Calculated properties

* reaction Al(CH3)(Cp)* → Al(CH3)* + (Cp)* on Al/Ir-terminated IrAl(110): harmonic transition-state theory on RPBE//rev-vdW-DF2 log10 of the rate constant of the forward reaction in s⁻¹ at 200 °C 9.8, log10 of the rate constant of the forward reaction in s⁻¹ at 300 °C 10.4, log10 of the rate constant of the forward reaction in s⁻¹ at 400 °C 10.9, log10 of the reverse rate constant in s⁻¹ at 300 °C, per site at unit coverages 8.5
* CH3N(CH2)CH3(ads) → CH3N(CH)CH3(ads) + H(ads) on RhAl(110) with mixed Al/Rh termination: harmonic transition-state theory on RPBE//rev-vdW-DF2 log10 of the rate constant of the forward reaction in s⁻¹ at 200 °C 6.4, log10 of the rate constant of the forward reaction in s⁻¹ at 300 °C 7.5, log10 of the rate constant of the forward reaction in s⁻¹ at 400 °C 8.4, log10 of the reverse rate constant in s⁻¹ at 300 °C, per site at unit coverages 4.1
* reaction RhCp(CO)2* + H* → Rh(CO)2* + CpH* on Rh(111) precovered with 5.1 H per nm², surface cell area 1.57 nm²: harmonic transition-state theory on optB88-vdW//rev-vdW-DF2 (remark: the same calculation in rev-vdW-DF2 missed its lab check on clean surfaces' barriers; only an estimate, as no saddle converged; may be too fast, as any rise to the separated fragments isn't counted) log10 of the forward rate constant in site⁻¹ s⁻¹ at 200 °C and unit coverages -6.6, log10 of the forward rate constant in site⁻¹ s⁻¹ at 300 °C and unit coverages -3.2, log10 of the forward rate constant in site⁻¹ s⁻¹ at 400 °C and unit coverages -0.8
* the reaction O2* → 2 O* on Ru(0001) precovered with 1.9 (Cp) per nm², 1.59 nm² cell: harmonic transition-state theory on RPBE//rev-vdW-DF2 (remark: an adsorbed state may be short-lived; the saddle is mainly another motion than the bond's breaking) log10 of the rate constant of the forward reaction in s⁻¹ at 200 °C 10.6, log10 of the rate constant of the forward reaction in s⁻¹ at 300 °C 10.9, log10 of the rate constant of the forward reaction in s⁻¹ at 400 °C 11.2
* reaction between surface-bound Ta(NH2)Cl5 and one hydrogen adatom to give Ta(NH2)Cl4 and HCl, both adsorbed, on the N-terminated (10-11) face of epsilon-phase TaN: harmonic transition-state theory on RPBE//rev-vdW-DF2 (remark: only an estimate, as no saddle converged; a reactant or product has no intact minimum) log10 of the forward rate constant in site⁻¹ s⁻¹ at 200 °C and unit coverages -23.7, log10 of the forward rate constant in site⁻¹ s⁻¹ at 300 °C and unit coverages -17.2, log10 of the forward rate constant in site⁻¹ s⁻¹ at 400 °C and unit coverages -12.6
* surface reaction MoH(CO)_ads → MoH_ads + CO_ads over Mo(110): harmonic transition-state theory on r2SCAN+rVV10//rev-vdW-DF2 (remark: the same calculation in rev-vdW-DF2 missed its lab check on barriers) log10 of the rate constant of the forward reaction in s⁻¹ at 200 °C 6.0, log10 of the rate constant of the forward reaction in s⁻¹ at 300 °C 7.3, log10 of the rate constant of the forward reaction in s⁻¹ at 400 °C 8.2, log10 of the reverse rate constant in s⁻¹ at 300 °C, per site at unit coverages 11.3
* dissociation of adsorbed Ir(CH3C(O)CC(CH3)O)(CO)2 into adsorbed Ir(CO)2 and adsorbed CH3C(O)CC(CH3)O on Ir(111): harmonic transition-state theory on RPBE//rev-vdW-DF2 log10 of the rate constant of the forward reaction in s⁻¹ at 200 °C 11.5, log10 of the rate constant of the forward reaction in s⁻¹ at 300 °C 11.9, log10 of the rate constant of the forward reaction in s⁻¹ at 400 °C 12.2, log10 of the reverse rate constant in s⁻¹ at 300 °C, per site at unit coverages 7.8
* surface reaction CCHCHC(ads) → CHCHC(ads) + C(ads) on the Si/Ti-terminated (131) face of C54-TiSi2 (lattice parameters a < b < c): harmonic transition-state theory on optB88-vdW//rev-vdW-DF2 (remark: the same calculation in rev-vdW-DF2 missed its lab check on barriers; the saddle has no imaginary mode on a rigid slab; the barrier may be too low, as DFT didn't follow the whole path) log10 of the rate constant of the forward reaction in s⁻¹ at 200 °C -2.5, log10 of the rate constant of the forward reaction in s⁻¹ at 300 °C 0.2, log10 of the rate constant of the forward reaction in s⁻¹ at 400 °C 2.2
* HCO* → CO* + H* on the Al-terminated Al3Ta(110) surface: harmonic transition-state theory on optB88-vdW//rev-vdW-DF2 (remark: the same calculation in rev-vdW-DF2 missed its lab check on barriers) log10 of the rate constant of the forward reaction in s⁻¹ at 200 °C 2.8, log10 of the rate constant of the forward reaction in s⁻¹ at 300 °C 4.7, log10 of the rate constant of the forward reaction in s⁻¹ at 400 °C 6.0, log10 of the reverse rate constant in s⁻¹ at 300 °C, per site at unit coverages 6.0
* formation of surface-bound cyclopentadienyl and SiH2 from adsorbed cyclo[CH(SiH2)CHCHCHCH] on the Ni termination of δ-Ni2Si(100) (lattice constants b < a < c): harmonic transition-state theory on optB88-vdW//rev-vdW-DF2 (remark: the same calculation in rev-vdW-DF2 missed its lab check on barriers; no saddle, as the path falls straight to the products) log10 of the rate constant of the forward reaction in s⁻¹ at 200 °C 7.5, log10 of the rate constant of the forward reaction in s⁻¹ at 300 °C 8.7, log10 of the rate constant of the forward reaction in s⁻¹ at 400 °C 9.5, log10 of the reverse rate constant in s⁻¹ at 300 °C, per site at unit coverages 8.7
* elementary step cyclo[CCCHCHCH]_ads → CHCHCCCH_ads at the Co/Si-terminated CoSi(100) surface: harmonic transition-state theory on rev-vdW-DF2 (remark: this method missed its lab check on barriers; the saddle has no imaginary mode on a rigid slab) log10 of the rate constant of the forward reaction in s⁻¹ at 200 °C 0.6, log10 of the rate constant of the forward reaction in s⁻¹ at 300 °C 2.8, log10 of the rate constant of the forward reaction in s⁻¹ at 400 °C 4.4, log10 kr (s⁻¹) for the reverse reaction at 300 °C 3.0
* elementary step CH3CH(CH3)C(CH3)CH3* → CH3C(CH3)C(CH3)CH3* + H* on the Ru/Si-terminated (110) surface of RuSi in the CsCl structure type: harmonic transition-state theory on r2SCAN+rVV10//rev-vdW-DF2 (remark: the same calculation in rev-vdW-DF2 missed its lab check on barriers) log10 of the rate constant of the forward reaction in s⁻¹ at 200 °C 11.8, log10 of the rate constant of the forward reaction in s⁻¹ at 300 °C 12.3, log10 of the rate constant of the forward reaction in s⁻¹ at 400 °C 12.6, log10 of the reverse rate constant in s⁻¹ at 300 °C, per site at unit coverages 11.1
* SiN* dissociation to N* and Si* on the Al-terminated θ-CuAl2(001) surface: harmonic transition-state theory on RPBE//rev-vdW-DF2 (remark: the saddle has no imaginary mode on a rigid slab) log10 of the rate constant of the forward reaction in s⁻¹ at 200 °C 10.2, log10 of the rate constant of the forward reaction in s⁻¹ at 300 °C 10.8, log10 of the rate constant of the forward reaction in s⁻¹ at 400 °C 11.1, log10 of the reverse rate constant in s⁻¹ at 300 °C, per site at unit coverages 1.5
* reaction 2 NH2* → NH3* + NH* on N/Ti-terminated TiN(100): harmonic transition-state theory on RPBE//rev-vdW-DF2 log10 of the forward rate constant in site⁻¹ s⁻¹ at 200 °C and unit coverages 7.8, log10 of the forward rate constant in site⁻¹ s⁻¹ at 300 °C and unit coverages 8.5, log10 of the forward rate constant in site⁻¹ s⁻¹ at 400 °C and unit coverages 9.0
* CCCCC* dissociation into CCCC* and C* on the Si-terminated IrSi(011) surface (lattice parameters b < a < c): harmonic transition-state theory on optB88-vdW//rev-vdW-DF2 (remark: the same calculation in rev-vdW-DF2 missed its lab check on barriers) log10 of the rate constant of the forward reaction in s⁻¹ at 200 °C 0.6, log10 of the rate constant of the forward reaction in s⁻¹ at 300 °C 2.9, log10 of the rate constant of the forward reaction in s⁻¹ at 400 °C 4.5, log10 of the reverse rate constant in s⁻¹ at 300 °C, per site at unit coverages 10.2
* reaction H2O* + I* → HI* + OH* on Al-terminated γ-TiAl(110): harmonic transition-state theory on rev-vdW-DF2 (remark: this method missed its lab check on barriers; a lower minimum lies just before the saddle) log10 of the forward rate constant in site⁻¹ s⁻¹ at 200 °C and unit coverages 6.9, log10 of the forward rate constant in site⁻¹ s⁻¹ at 300 °C and unit coverages 7.6, log10 of the forward rate constant in site⁻¹ s⁻¹ at 400 °C and unit coverages 8.2
* CH2NH* → CHNH* + H* on the Si-terminated TaSi2(10-12) surface: harmonic transition-state theory on RPBE//rev-vdW-DF2 (remark: the surface itself rearranges) log10 of the rate constant of the forward reaction in s⁻¹ at 200 °C 4.7, log10 of the rate constant of the forward reaction in s⁻¹ at 300 °C 6.1, log10 of the rate constant of the forward reaction in s⁻¹ at 400 °C 7.1
* reaction CHNH2* → CNH2* + H* on Si-terminated ZrSi2(021) (axes c < a < b): harmonic transition-state theory on r2SCAN+rVV10//rev-vdW-DF2 (remark: the same calculation in rev-vdW-DF2 missed its lab check on barriers) log10 of the rate constant of the forward reaction in s⁻¹ at 200 °C 2.7, log10 of the rate constant of the forward reaction in s⁻¹ at 300 °C 4.5, log10 of the rate constant of the forward reaction in s⁻¹ at 400 °C 5.8, log10 of the reverse rate constant in s⁻¹ at 300 °C, per site at unit coverages 6.5
* SiHN(C(CH3)(NCH3))(CH3)* → Me-amd* + SiH* on the Cu(111) surface, Me-amd: N,N'-dimethylacetamidinate: harmonic transition-state theory on optB88-vdW//rev-vdW-DF2 (remark: the same calculation in rev-vdW-DF2 missed its lab check on barriers) log10 of the rate constant of the forward reaction in s⁻¹ at 200 °C 7.8, log10 of the rate constant of the forward reaction in s⁻¹ at 300 °C 8.7, log10 of the rate constant of the forward reaction in s⁻¹ at 400 °C 9.3, log10 of the reverse rate constant in s⁻¹ at 300 °C, per site at unit coverages 10.9
* Hf(NH)Cl(ads) → Hf(NH)(ads) + Cl(ads) on HfN(100) with mixed Hf/N termination: harmonic transition-state theory on rev-vdW-DF2 (remark: this method missed its lab check on barriers; the program warned about an electronic state) log10 of the rate constant of the forward reaction in s⁻¹ at 200 °C 2.4, log10 of the rate constant of the forward reaction in s⁻¹ at 300 °C 4.2, log10 of the rate constant of the forward reaction in s⁻¹ at 400 °C 5.5, log10 of the reverse rate constant in s⁻¹ at 300 °C, per site at unit coverages 10.7
* the reaction CH3CCHCCH3* → CH3CCHCCH2* + H* on Al/Ni-terminated NiAl(110): harmonic transition-state theory on optB88-vdW//rev-vdW-DF2 (remark: the same calculation in rev-vdW-DF2 missed its lab check on barriers) log10 of the rate constant of the forward reaction in s⁻¹ at 200 °C 7.7, log10 of the rate constant of the forward reaction in s⁻¹ at 300 °C 8.5, log10 of the rate constant of the forward reaction in s⁻¹ at 400 °C 9.1, log10 of the reverse rate constant in s⁻¹ at 300 °C, per site at unit coverages 7.7
* CHCCHCO* → CCCHCO* + H* on the Si-terminated CoSi2(111) surface: harmonic transition-state theory on rev-vdW-DF2 (remark: this method missed its lab check on barriers) log10 of the rate constant of the forward reaction in s⁻¹ at 200 °C -0.4, log10 of the rate constant of the forward reaction in s⁻¹ at 300 °C 2.2, log10 of the rate constant of the forward reaction in s⁻¹ at 400 °C 3.9, log10 of the reverse rate constant in s⁻¹ at 300 °C, per site at unit coverages 7.2, log10 of the fraction of gas-phase collisions with the surface that lead to reaction at 300 °C 0.0
* reaction NiCp2* + H* → Ni(Cp)* + CpH* on Ni/Si-terminated NiSi(111): harmonic transition-state theory on r2SCAN+rVV10//rev-vdW-DF2 (remark: the same calculation in rev-vdW-DF2 missed its lab check on barriers; the surface itself rearranges; the saddle is only one stage's, and another may be higher; DFT didn't follow the whole path) log10 of the forward rate constant in site⁻¹ s⁻¹ at 200 °C and unit coverages -5.0, log10 of the forward rate constant in site⁻¹ s⁻¹ at 300 °C and unit coverages -1.9, log10 of the forward rate constant in site⁻¹ s⁻¹ at 400 °C and unit coverages 0.3, log10 of the reverse rate constant in s⁻¹ at 300 °C, per site at unit coverages -21.7
* the reaction C2H4* → CH2CH* + H* on Al/Sc-terminated Al3Sc(111) precovered with 13.8 N per nm², 1.16 nm² cell: harmonic transition-state theory on RPBE//rev-vdW-DF2 (remark: the surface itself rearranges; the layer rearranges into a lower form than its reference; the layer has a lower arrangement that the search missed; the barrier may be too high, as the path starts above the reactants' lowest state; counts from the reactant's rearranged layer; the top may be too high, as its layer is in a higher form than the reactant's; the layer is metastable) log10 of the rate constant of the forward reaction in s⁻¹ at 200 °C -10.2, log10 of the rate constant of the forward reaction in s⁻¹ at 300 °C -6.2, log10 of the rate constant of the forward reaction in s⁻¹ at 400 °C -3.3
* the reaction CH3N(C)CH2CN(CH3)CH3* → CH3N(C)CH2CN(CH2)CH3* + H* on Ni(111): harmonic transition-state theory on r2SCAN+rVV10//rev-vdW-DF2 (remark: the same calculation in rev-vdW-DF2 missed its lab check on barriers) log10 of the rate constant of the forward reaction in s⁻¹ at 200 °C 6.0, log10 of the rate constant of the forward reaction in s⁻¹ at 300 °C 7.3, log10 of the rate constant of the forward reaction in s⁻¹ at 400 °C 8.2, log10 of the reverse rate constant in s⁻¹ at 300 °C, per site at unit coverages 6.1
* reaction Mo((CH3)3CN)2(N(CH3)2)(NH3)* → Mo((CH3)3CN)2(NH3)* + N(CH3)2* on Mo/N-terminated β-Mo2N(001): harmonic transition-state theory on rev-vdW-DF2 (remark: this method missed its lab check on barriers; the program warned about an electronic state; the barrier may be too low, as DFT didn't follow the whole path) log10 of the rate constant of the forward reaction in s⁻¹ at 200 °C 4.3, log10 of the rate constant of the forward reaction in s⁻¹ at 300 °C 6.0, log10 of the rate constant of the forward reaction in s⁻¹ at 400 °C 7.1, log10 of the reverse rate constant in s⁻¹ at 300 °C, per site at unit coverages 4.3
* TiSi(210) surface reaction CH3CH* → CH2CH* + H* (Si-terminated slab, cell edges b < c < a): harmonic transition-state theory on optB88-vdW//rev-vdW-DF2 (remark: the same calculation in rev-vdW-DF2 missed its lab check on barriers) log10 of the rate constant of the forward reaction in s⁻¹ at 200 °C 7.2, log10 of the rate constant of the forward reaction in s⁻¹ at 300 °C 8.3, log10 of the rate constant of the forward reaction in s⁻¹ at 400 °C 9.0, log10 of the reverse rate constant in s⁻¹ at 300 °C, per site at unit coverages 10.7
* the reaction cyclo[CCHCHCHCHCH]* → cyclo[CCCHCHCHCH]* + H* on Al-terminated RuAl(100): harmonic transition-state theory on r2SCAN+rVV10//rev-vdW-DF2 (remark: the same calculation in rev-vdW-DF2 missed its lab check on barriers) log10 of the rate constant of the forward reaction in s⁻¹ at 200 °C 0.2, log10 of the rate constant of the forward reaction in s⁻¹ at 300 °C 2.4, log10 of the rate constant of the forward reaction in s⁻¹ at 400 °C 3.9, log10 of the reverse rate constant in s⁻¹ at 300 °C, per site at unit coverages 6.7
* reaction SiCl3N(CH3)2* → N(CH3)2* + SiCl3* on Si-terminated MnP-type RhSi(011) (axes b < a < c): harmonic transition-state theory on optB88-vdW//rev-vdW-DF2 (remark: the same calculation in rev-vdW-DF2 missed its lab check on barriers; further bonds break past the saddle) log10 of the rate constant of the forward reaction in s⁻¹ at 200 °C 7.1, log10 of the rate constant of the forward reaction in s⁻¹ at 300 °C 8.0, log10 of the rate constant of the forward reaction in s⁻¹ at 400 °C 8.6, log10 of the reverse rate constant in s⁻¹ at 300 °C, per site at unit coverages 0.0, log10 of the fraction of gas-phase collisions with the surface that lead to reaction at 300 °C -1.4
* surface reaction CH3CO_ads → CH3_ads + CO_ads over Pt(111): harmonic transition-state theory on RPBE//rev-vdW-DF2 log10 of the rate constant of the forward reaction in s⁻¹ at 200 °C -0.5, log10 of the rate constant of the forward reaction in s⁻¹ at 300 °C 1.9, log10 of the rate constant of the forward reaction in s⁻¹ at 400 °C 3.6, log10 of the reverse rate constant in s⁻¹ at 300 °C, per site at unit coverages -4.3
* reaction SiCl* + H* → HCl* + Si* on Si-terminated tetragonal MoSi2(112) precovered with 7.3 Si per nm², surface cell area 1.24 nm²: harmonic transition-state theory on rev-vdW-DF2 (remark: this method missed its lab check on clean surfaces' barriers; the surface itself rearranges; the layer rearranges into a lower form than its reference; the barrier may be too high, as the path starts above the reactants' lowest state; the search may have missed a lower arrangement of the layer) log10 of the forward rate constant in site⁻¹ s⁻¹ at 200 °C and unit coverages -5.3, log10 of the forward rate constant in site⁻¹ s⁻¹ at 300 °C and unit coverages -2.0, log10 of the forward rate constant in site⁻¹ s⁻¹ at 400 °C and unit coverages 0.3, log10 of the reverse rate constant in s⁻¹ at 300 °C, per site at unit coverages 8.6